First-principles data

Compound & Case & Functional & Remark & Δ$_r$E for separately adsorbed species [eV] \\
\hline
SiH$_2$Cl$_2$* → SiH$_2$Cl* + Cl* on the Si-terminated CoSi$_2$(111) surface with 0.7 iPr-DAD/nm² preadsorbed & 1.49 nm² cell, iPr-dad: 1,4-diisopropyl-1,4-diazabutadiene & RPBE//rev-vdW-DF2 & not checked against measurements & -0.61 \\